Simulation summary

## non-crystalline InGaZnO₄, O atom (bonded to 3 In and 1 Zn; 3.63 Å from the defect) at an O vacancy (charge +2; the missing O was bonded to 1 Ga and 3 Zn; nearest metals Zn at 2.1 Å, Zn at 2.6 Å, Zn at 2.7 Å, Ga at 2.9 Å and In at 3.5 Å)
r²SCAN results
remark: not checked against measurements; a learned potential made the glass; without the cell's charged background, about 0.2 eV higher per unit of positive charge; with the core hole its sign may differ
initial-state ΔBE(O 1s) vs. the O mean in the defect-free film: 0.04 eV
O 1s binding energy shift in the initial-state approximation, relative to the same atom without the defect: 0.01 eV